DFT results

crystal & theory & minimum Ru-Ru bond length between adsorbate and surface [angstrom] & d(F_ads–Ru_surf), shortest [angstrom] & longest Ru–F bond in the adsorbed species [angstrom] \\
\hline
RuF5 adsorbed on the Ru(0001) surface & rev-vdW-DF2 & 2.53 & 2.10 & 2.07 \\